Rb2BiMg3F12 (R-3m)
functional: r2SCAN shifted to the HSE06 gap
refractive index at 589 nm (across c): 1.53
refractive index at 589 nm (along c): 1.52

scheelite-type YAsO4
functional: r2SCAN shifted to the HSE06 gap
refractive index at 589 nm (across c): 1.90
refractive index at 589 nm (along c): 1.87

Na6W6O19(SeO3)2 (C2)
functional: r2SCAN shifted to the HSE06 gap
refractive index at 589 nm (at 11° from c): 2.05
refractive index at 589 nm (at 20° from a): 2.11
refractive index at 589 nm (along b): 2.12

Cs4Mg3CdF12 (R-3m)
functional: r2SCAN shifted to the HSE06 gap
refractive index at 589 nm (across c): 1.51
refractive index at 589 nm (along c): 1.50

ordered Cd0.5Zn0.5Te0.5Se0.5 (P3m1)
functional: r2SCAN+rVV10 shifted to the HSE06 gap
refractive index at 589 nm (across c): 2.72
refractive index at 589 nm (along c): 2.92

Rb3KBi2O5 (Cm)
functional: r2SCAN shifted to the HSE06 gap
refractive index at 589 nm (at 3° from a): 1.83
refractive index at 589 nm (nearly perpendicular to the ab plane): 1.88
refractive index at 589 nm (along b): 1.92

C18H20N4NiO6 (P-1)
functional: r2SCAN+rVV10 shifted to the HSE06 gap
refractive index at 589 nm (at 20° from a): 1.58
refractive index at 589 nm (at 14° from c): 1.83
refractive index at 589 nm (at 9° from b): 1.92

BiVO4 (C2/c)
functional: r2SCAN shifted to the HSE06 gap
refractive index at 589 nm (at 20° from a): 2.09
refractive index at 589 nm (along b): 2.26
refractive index at 589 nm (at 38° from c): 2.29
experiment: refractive index = 2.51 (at 671 nm, greatest principal value)

Ge4SiSe6 (Cc)
functional: r2SCAN+rVV10 shifted to the HSE06 gap
refractive index at 589 nm (along b): 3.52
refractive index at 589 nm (at 62° from c): 3.54
refractive index at 589 nm (at 27° from a): 4.52

SiSe (Cmc2_1)
functional: r2SCAN+rVV10 shifted to the HSE06 gap
refractive index at 589 nm (along a): 3.02
refractive index at 589 nm (along b): 2.90
refractive index at 589 nm (along c): 2.38

Rb2Ca(SeO3)2 (R-3m)
functional: r2SCAN+rVV10 shifted to the HSE06 gap
refractive index at 589 nm (across c): 1.65
refractive index at 589 nm (along c): 1.53

C5H6O3 (P21/c)
functional: r2SCAN+rVV10 shifted to the HSE06 gap
refractive index at 589 nm (at 44° from a): 1.53
refractive index at 589 nm (along b): 1.64
refractive index at 589 nm (at 26° from c): 1.67

Tl2AgCaCl5 (Cmc2_1)
functional: r2SCAN+rVV10 shifted to the HSE06 gap
refractive index at 589 nm (along a): 2.02
refractive index at 589 nm (along b): 2.02
refractive index at 589 nm (along c): 2.00

Tl2CeS3 (C2/m)
functional: r2SCAN+rVV10 shifted to the HSE06 gap
refractive index at 589 nm (at 3° from c): 3.17
refractive index at 589 nm (along b): 3.27
refractive index at 589 nm (nearly perpendicular to the bc plane): 3.44

Ba2Sr(BO3)2 (R-3m)
functional: r2SCAN shifted to the HSE06 gap
refractive index at 589 nm (across c): 1.80
refractive index at 589 nm (along c): 1.72

Sr2La2CoFeO8 (Pm)
functional: r2SCAN+U shifted to the HSE06 gap
refractive index at 589 nm (perpendicular to the ab plane): 2.17
refractive index at 589 nm (along b): 2.63
refractive index at 589 nm (along a): 2.66